Computed values

Crystal & Space group & Method & Np spin moment magnitude (with SOC, without 4f moments) [μB] \\
\hline
rhombohedral K$_3$NpS$_8$Sm$_3$ & R-3m, no. 166 & r2SCAN+rVV10 & 2.77 \\